Calculated properties

DFT-HSE06 predicts that the Zr-vacancy pair (Zr(Si)–V(Si)) in α-quartz SiO2 [No. 154] (charge -1, spin 1/2, about C1 symmetry, nucleus: O with 2 Si at 1.61 to 1.62 Å, 2.72 Å from the atom with the most spin) has a Fermi contact hyperfine coupling a_iso of ¹⁷O of -4.74 MHz, a ¹⁷O dipolar hyperfine coupling T (A∥ = a_iso + 2T) of -1.86 MHz, a ¹⁷O CQ of -5.68 MHz, a quadrupole asymmetry parameter of 0.14, an atomic spin population (Voronoi partitioning) of 0.009 electrons and an integrated s spin density inside the atomic PAW sphere of 0.001 electrons. r2SCAN on HSE06 geometries predicts that a hafnium–oxygen divacancy (V(Hf)–V(O)) in monoclinic HfO2 (charge -1, spin 1/2, on the O site with 3 Hf at a mean 2.08 Å, about C1 symmetry, nucleus: O with 2 Hf at 2.12 to 2.19 Å, with the most spin) (remark: this charge is never the stable one; in a test radical the isotropic part was over 25% off the all-electron value) has a Fermi contact hyperfine coupling a_iso of ¹⁷O of -96.1 MHz and a ¹⁷O dipolar hyperfine coupling T (A∥ = a_iso + 2T) of -123 MHz.